Calculations on LiMgIrO4 (#74) with DFT-r2SCAN yield a mean local plus induced spin moment per Ir atom of 2 Bohr magnetons.
Calculations on CoAlCr4S8 (#216) with DFT-r2SCAN yield a mean local plus induced spin moment per Co atom of 2.14 Bohr magnetons and a mean local plus induced spin moment per Cr atom of 3.02 Bohr magnetons.
With DFT-r2SCAN, we obtain for Sr3Ir2O9 (#167) a mean local plus induced spin moment per Ir atom of 2.65 Bohr magnetons.
Calculations on HgZnPdF6 (P-31c) with DFT-r2SCAN yield a mean local plus induced spin moment per Pd atom of 2 Bohr magnetons.
With r²SCAN+U, we obtain for TlAg2CrF8 (#10) a mean local plus induced spin moment per Cr atom of 3 Bohr magnetons.
With r²SCAN+U, we obtain for In3CrF6 (#225) a mean local plus induced spin moment per Cr atom of 3 Bohr magnetons.
Calculations on CaLaFeVO6 (#7) with DFT-r2SCAN yield a mean local plus induced spin moment per Fe atom of 4.75 Bohr magnetons and a mean local plus induced spin moment per V atom of 0.84 Bohr magnetons.
With r²SCAN+U+rVV10, we obtain for LiTl3Mn2Cl8 (#164) a mean local plus induced spin moment per Mn atom of 5 Bohr magnetons.